## HfZrTaNbS8 (space group P2/m), 1 + 1 superlattice
PBE+D3(BJ) results
density: 5.595 g/cm³
mean distance to the nearest neighbour: 2.484 Å
lattice constant a: 6.011 Å
lattice constant b: 3.447 Å
lattice constant c: 11.46 Å
β of the conventional cell: 90.14 °

## Be2YNbSi2 (space group P-3m1, #164)
WC results
remark: doubtful: it includes the strain energy of another functional's geometry
energy of formation: -0.6 eV per atom

## Mo2Co3Pt3 (space group P-4m2)
GGA-PBE results
remark: doubtful
density of states within about 0.4 eV of the Fermi level: 1.218 states/eV per atom

## Nb3CN2 (space group P-6m2, #187)
r²SCAN results
calculated band gap: 0.0 eV

## TaS2, sheet, two layers, parallel, S over S
LDA results
work function: 6.2 eV

## ZrTi2VGe4 (space group Pmmm, #47)
GGA-PBEsol results
density of states within about 0.4 eV of the Fermi level: 0.643 states/eV per atom

## ordered InP0.5Sb0.25As0.25 (space group P-4m2, #115), (1+1) SL
r²SCAN results
density: 5.207 g/cm³
mean distance to the nearest neighbour: 2.621 Å
lattice constant a: 4.327 Å
lattice constant c: 12.23 Å
mean distance from As to its 4 nearest neighbours: 2.642 Å
mean distance from Sb to its 4 nearest neighbours: 2.778 Å

## cadmium(II) fluoride, sheet, bilayer, parallel stacking, F above subsurface F
PBE+D3(BJ) results
lattice constant a: 3.544 Å
mean distance to the nearest neighbour: 2.280 Å
height between the outermost atoms: 6.312 Å
spacing of the two layers' centres: 4.297 Å